First-principles data

cubic zinc blende Zn<sub>0.67</sub>Mg<sub>0.33</sub>O with Se replacing 4.17% of the anions (fully relaxed, single Zn<sub>32</sub>Mg<sub>16</sub>O<sub>46</sub>Se<sub>2</sub> SQS) was studied in r2SCAN+rVV10, where its average effective coordination number of Se equals 4.0 and its average bond distance of Se to its bonded neighbors equals 2.348 Å.